Within DFT (PBEsol), the band of the antisymmetric Ir-C stretch of CH bonded to two C and Ir (mixed with the skeletal bend at CH bonded to two C and Ir; one mode per cell) at the reacting site after the step O-H* + Ir(MeCp)(chd) → O-Ir(chd)* + MeCpH (chd = 1,3-cyclohexadiene) on α-cristobalite SiO₂(101) with a single-silanol density of 4.9 nm⁻² (1.6 nm² cell) (remark: the product may have lower forms) is found to have a bond length averaged over the stretching bonds of 2.074 angstrom.
The band of the Mo-F stretch of F bonded to Mo and W (4 modes per cell) at the reacting site before the step WF5* → WF4* + F* (earlier: WF6 dissociates at its bond to F) on Mo(110) (clean) (1.1 nm² cell) was studied in DFT (PBEsol), where its bond length averaged over the stretching bonds equals 2.189 angstrom.
The band of the Hf-O stretch of OH bonded to two Hf (one mode per cell) at the reacting site before the step O-H* + O-MoO2Cl* → (O)2MoO2* + HCl (earlier: MoO2Cl2 binds at O-H and loses Cl as HCl) on HfO₂(-111) (monoclinic, hydroxylated, terminal OH 2.3/nm², bridging OH 2.3/nm²) (1.3 nm² cell) was studied in r2SCAN+rVV10 (remark: other bonds also changed, which the equation doesn't show), where its bond length averaged over the stretching bonds equals 2.094 angstrom and its longitudinal interatomic force constant (Cartesian IFC) of the bond equals 7.5 eV/Å².
Within rev-vdW-DF2, the band of the O-H stretch of weakly hydrogen-bonded OH bonded to Ga (one mode per cell) at the reacting site after the step O-H* + AlMe3 → O-AlMe2* + CH4 on amorphous InGaZnO4 with 6.9 OH per nm² (1.2 nm² cell) (remark: one small patch, and a learned potential made the glass; the product may have lower forms) is found to have a bond length averaged over the stretching bonds of 0.975 angstrom.
Within DFT (PBEsol), the band of the symmetric Si-Cl stretch of Cl bonded to Si (one mode per cell) at the reacting site after the step SiH2Cl2(g) → SiHCl2* + H* (at the two atoms of one dimer (bare Si and bare C)) on silicon (001) (clean, 2x1 reconstruction) (2.4 nm² cell) (remark: the product may have lower forms) is found to have a bond length averaged over the stretching bonds of 2.059 angstrom.
The band of the antisymmetric Mo-O stretch of O bonded to Mo and Rh (one mode per cell) at the reacting site after the step MoO2Cl2 → MoO2Cl* + Cl* on Rh(111) (clean) (1.0 nm² cell) was studied in rev-vdW-DF2 (remark: the product may have lower forms), where its bond length averaged over the stretching bonds equals 1.771 angstrom.
Within r2SCAN+rVV10, the band of the S-H stretch of weakly hydrogen-bonded SH2 bonded to Zn (the 2nd highest in wavenumber of 3 such; one mode per cell) at the reacting site before the step S-H* + SiMe3(NMe2) → S-SiMe3* + HNMe2 on ZB ZnS(110) at a coverage of 1 H₂S per top-layer Zn (2/3 as H₂S*, 1/3 as SH* + H*) (1.2 nm² cell) is found to have a bond length averaged over the stretching bonds of 1.364 angstrom, a longitudinal interatomic force constant (Cartesian IFC) of the bond of 20.9 eV/Å² and a H···S H-bond distance of 2.41 angstrom.
Within DFT (PBEsol), the band of the antisymmetric N-H stretch of weakly hydrogen-bonded NH2 bonded to Si (2 modes per cell) at the reacting site after the step N-H* + SiPh(OMe)3 → N-SiPh(OMe)2* + MeOH on β-Si₃N₄(0001) covered with NH₂ (6.0 nm⁻²) and NH (6.0 nm⁻²) (1.5 nm² cell) (remark: the product may have lower forms) is found to have a bond length averaged over the stretching bonds of 1.024 angstrom.